DFT results

Hf₂N₂S (No. 71), Dy-on-Hf substitution, optimal growth conditions for forming the defect by r2SCAN with HSE06 band edges => defect formation enthalpy with the Fermi energy at midgap 0.74 eV
Mg₂Ge₃O₈ (No. 12), Cl-on-O substitution, 4i site, fractional coordinates 0.39, 0, 0.6, growth regime where this defect forms most readily by r2SCAN with HSE06 band edges (remark: further charges may be stable) => defect formation enthalpy with the Fermi energy at midgap 1.31 eV
Ca₂P₂S₆ (No. 14), F-on-S substitution, Wyckoff 4e, fractional coordinates (0.08, 0.19, 0.93), defect formation energy minimized over allowed chemical potentials by r2SCAN with HSE06 band edges (remark: further charges may be stable) => defect formation enthalpy with the Fermi energy at midgap 1.37 eV
AlCdAsSe (No. 160), Se antisite on the As site, optimal growth conditions for forming the defect by r2SCAN+rVV10 with HSE06 band edges => defect formation enthalpy with the Fermi energy at midgap 0.25 eV
BeCd₃Te₄ (No. 121), Ni-on-Cd substitution, 2a position (0, 0, 0), optimal growth conditions for forming this defect by r2SCAN+rVV10 with HSE06 band edges => defect formation enthalpy with the Fermi energy at midgap 0.90 eV
CdI2-type NiO₂, N-on-O substitution, assuming phase equilibrium with the bulk decomposition products by r2SCAN+rVV10 with HSE06 band edges => defect formation enthalpy with the Fermi energy at midgap 4.53 eV
RhSbAs (P21/c), O on As's site, in the growth that favours it most by r2SCAN with HSE06 band edges (remark: further charges may be stable) => defect formation enthalpy with the Fermi energy at midgap 1.85 eV
GaLiK₂F₆ (No. 225), Ba-on-K substitution, optimal growth conditions for forming the defect by r2SCAN with HSE06 band edges => defect formation enthalpy with the Fermi energy at midgap -0.97 eV
KGaH4 (Pnma), Zn on Ga's site, in equilibrium with the phases into which the crystal would decompose by r2SCAN with HSE06 band edges (remark: further charges may be stable) => defect formation enthalpy with the Fermi energy at midgap 1.22 eV
delafossite ScAgO₂, Sc antisite on the Ag site, assuming phase equilibrium with the bulk decomposition products by r2SCAN with HSE06 band edges => defect formation enthalpy with the Fermi energy at midgap 5.69 eV
Nb2P4O15 (P21), C on O's site, site 2a at 0.48 0.77 0.72, in the growth that favours it most by r2SCAN with HSE06 band edges (remark: further charges may be stable) => defect formation enthalpy with the Fermi energy at midgap 2.15 eV
Ba3MgTa2O9 (P-3m1), Ba vacancy, site 2d at 1/3 2/3 0.34, in the growth that favours it most by r2SCAN with HSE06 band edges (remark: further charges may be stable) => defect formation enthalpy with the Fermi energy at midgap 0.39 eV
TaKS₅ (No. 14), Se-on-S substitution, Wyckoff 4e, fractional coordinates (0.45, 0.08, 0.05), defect formation energy minimized over allowed chemical potentials by r2SCAN with HSE06 band edges (remark: further charges may be stable) => defect formation enthalpy with the Fermi energy at midgap 0.13 eV
PdBaS₂ (No. 63), N-on-S substitution, optimal growth conditions for forming the defect by r2SCAN+rVV10 with HSE06 band edges (remark: further charges may be stable) => defect formation enthalpy with the Fermi energy at midgap 3.20 eV
Ca₃Ge₂P₄ (No. 14), N-on-P substitution, Wyckoff 4e, fractional coordinates (0.04, 0.69, 0.22), defect formation energy minimized over allowed chemical potentials by r2SCAN with HSE06 band edges => defect formation enthalpy with the Fermi energy at midgap 1.45 eV
hexagonal Li₂O₂, H interstitial, assuming phase equilibrium with the bulk decomposition products by r2SCAN with HSE06 band edges => defect formation enthalpy with the Fermi energy at midgap 0.57 eV